Compound	Case	Theory	Remark	rim widening, average in-plane displacement of the nearest S atoms away from the permeant [angstrom]	Maximal single-atom displacement in the host sheet [angstrom]	Total spin moment M_s [μB]
one Ar atom on free-standing monolayer 1H-MoS2 with a vacancy of one Mo and three of its S neighbours (cut from the upper face)	in its well within the opening	r²SCAN+rVV10	the defect has reconstructed, with an atom moved to another site	0.00	0.01	0.00